Formula; Symmetry; Theory; Transverse sound velocity vt of the polycrystalline aggregate [km s⁻¹]; Debye temperature from elastic wave velocities [K]
NaMg2AlSe3S; Cm; MACE-MPA-0 (machine-learned potential); 2.068; 233.6